PBEsol predicts that Pb2HfTiO6 (Pmm2) (+2% uniaxial strain along [010], other dimensions held) has an average nearest-neighbour interatomic distance of 2.049 Å, a shortest bond length from Ti to its first coordination sphere of 1.768 Å and a longest Ti–neighbour distance in the first coordination sphere of 2.035 Å.
PBEsol predicts that ordered Ta1.5Nb0.5O5 (No. 8) (biaxially strained by +1.5% in the (100) plane, cell otherwise fixed) has an average nearest-neighbour interatomic distance of 1.947 Å, a shortest bond length from Nb to its first coordination sphere of 1.889 Å and a longest Nb–neighbour distance in the first coordination sphere of 2.285 Å.
PBEsol gives Sn5S4Te (I4/m) (on the lattice of Pb5S4Te) an average nearest-neighbour interatomic distance of 2.752 Å and a mean Sn-site bond distance (CN = 6) of 3.012 Å.
r2SCAN predicts that PtRhW6 (No. 123) (biaxially strained by +2% in the (001) plane, cell otherwise fixed) has an average nearest-neighbour interatomic distance of 2.824 Å, a shortest bond length from W to its first coordination sphere of 2.819 Å and a longest W–neighbour distance in the first coordination sphere of 2.856 Å.
PBEsol predicts that Sn2PO4Cl (No. 40) (biaxially strained by +1.6% in the (001) plane, cell otherwise fixed) has an average nearest-neighbour interatomic distance of 1.889 Å, a shortest bond length from O to its first coordination sphere of 1.539 Å and a longest O–neighbour distance in the first coordination sphere of 1.570 Å.
PBEsol predicts that a sheet of Nb2MoS4Se2 has an average nearest-neighbour interatomic distance of 2.450 Å, a thickness between the outermost atoms of 3.298 Å, a cell length a of 3.287 Å, a b lattice parameter of 17.06 Å and a mean Nb-site bond distance (CN = 6) of 2.479 Å.
PBE gives CdMgSTe (No. 156) (biaxially strained by +3% in the (0001) plane, cell otherwise fixed) an average nearest-neighbour interatomic distance of 2.617 Å, a shortest bond length from S to its first coordination sphere of 2.476 Å and a longest S–neighbour distance in the first coordination sphere of 2.707 Å.
PBE predicts that a 2D sheet of WTaSe4 (constrained to the TaWS4 lattice) has an average nearest-neighbour interatomic distance of 2.550 Å, a thickness between the outermost atoms of 3.532 Å and a mean Se-site bond distance (CN = 3) of 2.562 Å.
PBE gives MoNb (No. 65) (+1.5% [010]/[100] shear strain) an average nearest-neighbour interatomic distance of 2.780 Å, a shortest bond length from Nb to its first coordination sphere of 2.780 Å and a longest Nb–neighbour distance in the first coordination sphere of 2.828 Å.
PBEsol gives AlNb6Sb (No. 200) (constrained to the Nb6AlAs lattice) an average nearest-neighbour interatomic distance of 2.591 Å and a mean Sb-site bond distance (CN = 12) of 2.868 Å.
PBE+D3(BJ) gives Bi3Te2Se (No. 156) (biaxially strained by -2.4% in the (0001) plane, cell otherwise fixed) an average nearest-neighbour interatomic distance of 3.007 Å, a shortest bond length from Te to its first coordination sphere of 3.029 Å and a longest Te–neighbour distance in the first coordination sphere of 3.348 Å.
PBE predicts that CoNi3Cu8 (Pm-3m) (-3.6% biaxial strain in the (110) plane, other dimensions held) has an average nearest-neighbour interatomic distance of 2.317 Å, a shortest bond length from Co to its first coordination sphere of 2.322 Å and a longest Co–neighbour distance in the first coordination sphere of 2.340 Å.